Calculated properties

[r²SCAN] InLuO8W2 (P-3m1), on the lattice of ScInW2O8: calculated bandgap = 3.7 eV
[HSE06] tantala (Cmmm), +2.4% biaxial strain in the (100) plane: calculated bandgap = 3.6 eV; vs experiment: unstrained Ta2O5 (phase not stated): band gap = 3.9 eV